DFT results

Formula  Space group  System  Theory  Remark  Classical activation energy for hole capture at charge +3, from the CC diagram [eV]  Nonradiative hole capture barrier in the Marcus approximation, charge state +3 before capture [eV]
monoclinic HfO2  P21/c  interstitial C, net spin 0 μB at charge +4 and 1 μB at charge +3, in a metastable form at charge +4  DFT-r2SCAN  one charge is never the lowest (negative U); the host also self-traps holes; such barriers missed their lab check, and real ones can be far lower  0.02  0.01